Calculated properties

C2H4O2N2 (P-1) by r²SCAN+D4 → principal component of the electric field gradient at the nitrogen nucleus -5.26 10²¹ V/m², EFG asymmetry parameter η at N 0.36, ¹⁴N NQR frequency ν_+ 2.183 MHz
sinoite (disilicon dinitride oxide) by r²SCAN+D4 → principal component of the electric field gradient at the nitrogen nucleus -4.61 10²¹ V/m², EFG asymmetry parameter η at N 0.05, ¹⁴N NQR frequency ν_+ 1.735 MHz